When the reaction O-H* + SiMe2Cl2 → O-SiMe2Cl* + HCl (SiMe2Cl2 = dichlorodimethylsilane) on amorphous SiO2 with 4.1×10¹⁴ OH/cm² (A = 1.45 nm², P = 10 Pa) is calculated with transition-state theory on HSE06-D3(BJ)//r2SCAN+rVV10 (remark: r2SCAN+rVV10 missed its lab check on sticking probabilities; one patch of a glass that a learned potential made; the adsorbed and transition states count from slightly different forms of the surface; the reference surface relaxed to a lower form; the slab has a lower form), the log10 of the net rate per site in s⁻¹, ignoring competing reactions (150 °C) is -4.5, the log10 of the net rate per site in s⁻¹, ignoring competing reactions (250 °C) is -3.8, the log10 of the net rate per site in s⁻¹, ignoring competing reactions (350 °C) is -3.3 and the log10 of the net rate per site in s⁻¹, ignoring competing reactions (450 °C) is -3.0. When the reaction AlMe3 → AlMe2* + Me* (AlMe3 = trimethylaluminium) at a full inhibitor layer of butanethiol (bound by BuSH → C4H9* + S* + ½ H2; 2.7 per nm²) on bare W(110) (1.48 nm² cell, gas at 10 Pa) is calculated with transition-state theory on rev-vdW-DF2//r2SCAN+rVV10 (remark: not checked against measurements; from a constrained structure, not a true saddle; the inhibitors move aside, over an unknown barrier; the product can fall back, so it assumes a further step that takes 1 s; the top may be a constrained point on the way into the layer; with estimated vibrations), the log10 of the net rate per site in s⁻¹, ignoring competing reactions (150 °C) is -5.0, the log10 of the net rate per site in s⁻¹, ignoring competing reactions (250 °C) is -6.9 and the log10 of the net rate per site in s⁻¹, ignoring competing reactions (350 °C) is -8.2. When the reaction HfI4 → HfI3* + I* at a full inhibitor layer of trimethoxy(propyl)silane (bound by Si(nPr)(OMe)3 → SiC6H15O3* + ½ H2; 1.9 per nm²) on Ru(0001) (clean surface) (A = 1.57 nm², P = 10 Pa) is calculated with transition-state theory on rev-vdW-DF2//r2SCAN+rVV10 (remark: not checked against measurements; from a constrained structure, not a true saddle; other bonds change too; the inhibitors move aside, over an unknown barrier; the top may be a constrained point on the way into the layer; with estimated vibrations), the log10 of the net rate per site in s⁻¹, ignoring competing reactions (150 °C) is 3.5, the log10 of the net rate per site in s⁻¹, ignoring competing reactions (250 °C) is 2.8 and the log10 of the net rate per site in s⁻¹, ignoring competing reactions (350 °C) is 2.2. We ran transition-state theory on ωB97M-V//r2SCAN+rVV10 on the reaction N-H* + Hf(NMe2)4 → N-Hf(NMe2)3* + HNMe2 (Hf(NMe2)4 = tetrakis(dimethylamido)hafnium) at a full inhibitor layer of bis(dimethylamino)dimethylsilane (bound by SiMe2(NMe2)2 + H* → SiC4H12N* + C2H7N; 2.0 per nm²) on β-Si3N4(0001) with surface group densities of 6.0 nm⁻² (OH) and 6.0 nm⁻² (NH) (A = 1.50 nm², P = 10 Pa) (remark: not checked against measurements; a surface atom is drawn up, over an unknown barrier; from a constrained structure, not a true saddle; other bonds change too; the final products' energy is unknown; the slab has a lower form; with estimated vibrations) and found that its log10 of the net rate per site in s⁻¹, ignoring competing reactions (150 °C) is -55.2, its log10 of the net rate per site in s⁻¹, ignoring competing reactions (250 °C) is -45.2 and its log10 of the net rate per site in s⁻¹, ignoring competing reactions (350 °C) is -38.4. When the reaction O-[C4H12NSi]* + MoOCl4 → O-MoOCl3* + [C4H12NSi]Cl at a full inhibitor layer of bis(dimethylamino)dimethylsilane (bound by SiMe2(NMe2)2 + H* → SiC4H12N* + C2H7N; 1.8 per nm²), less one molecule per cell, on amorphous Al2O3 with 7.2×10¹⁴ OH/cm² (A = 1.11 nm², P = 10 Pa) is calculated with transition-state theory on HSE06-D3(BJ)//r2SCAN+rVV10 (remark: not checked against measurements; an unconfirmed saddle; one patch of a glass that a learned potential made; other bonds change too; the slab has a lower form; with estimated vibrations), the log10 of the net rate per site in s⁻¹, ignoring competing reactions (250 °C) is 4.0, the log10 of the net rate per site in s⁻¹, ignoring competing reactions (400 °C) is 3.3 and the log10 of the net rate per site in s⁻¹, ignoring competing reactions (550 °C) is 2.5.